compound, space group, system, theory, lowest plasmon resonance energy (max-conductivity or avg. polarization) [eV]
Cu5Te4, Pmm2, "wavelength: 633, thickness: 10", "r²SCAN, for the best-conducting or the mean polarisation", 2.13